DFT results

| Crystal | Symmetry | System | Theory | Remark | Result |
|---|---|---|---|---|---|
| reaction Ru(acac)2(CO)2* → Ru(acac)2(CO)* + CO* on Ru(0001) precovered with 1.9 acac per nm² | - | 1.59 nm² cell, acac: acetylacetonate | rev-vdW-DF2 | this method missed its lab check on clean surfaces' barriers; the saddle has no imaginary mode on a rigid slab; any barrier to entering the layer is left out | transition-state energy referenced to the vapor-phase reactant -1.62 eV |
| methylated amorphous SiO2 as a model for SiOCH, with 2.8 Si–CH3 nm⁻² and 1.4 OH nm⁻² | - | reaction O-H* + SnCl4 → O-SnCl3* + HCl, 1.45 nm² cell | optB88-vdW//r²SCAN+rVV10 | not checked against measurements; one patch of a glass that a learned potential made; the slab may have a lower form | ΔE, separated reactants → adsorbed products -0.19 eV; ΔE, separated reactants → separated products 0.19 eV; gaseous product desorption energy 0.39 eV |
| zinc-blende ZnS | F-43m | Na on Zn's site, in its lowest form at each charge | HSE06 | not checked against measurements | change in defect formation energy at -1.5% volumetric strain under hydrostatic deformation, charge state -1, Fermi level at the VBM 81 meV; change in defect formation energy at +1.5% volumetric strain under hydrostatic deformation, charge state -1, Fermi level at the VBM -82 meV; ΔE_form (-2% biaxial strain, (001) plane, q = -1, E_F at VBM) 20 meV; ΔE_form (+2% biaxial strain, (001) plane, q = -1, E_F at VBM) -195 meV; formation energy change ΔE_form at the VBM for defect charge -1 (uniaxial stress ∥ [110], -1% strain) -21 meV; formation energy change ΔE_form at the VBM for defect charge -1 (uniaxial stress ∥ [110], +1% strain) -50 meV |
| gaseous GeBr4 | - | name: germanium tetrabromide | B2GP-PLYP-D3(BJ)//ωB97X-D3(BJ) | not checked against measurements | adiabatic IE 10.25 eV; EA_v 1.25 eV; adiabatic electron affinity 2.20 eV; vertical electron detachment energy of the anion 3.31 eV |